Computed values

1. 6H-silicon carbide [P63mc], +2.4% biaxial strain parallel to (0001), zero out-of-plane strain: PET-OMat-S (machine-learned potential) strain energy 20.55 meV/atom, avg. in-plane stress (+ = tension) 12.34 GPa
2. ordered AlP0.25As0.25Sb0.5 [Amm2]: PBEsol+SOC computed E_gap 0.41 eV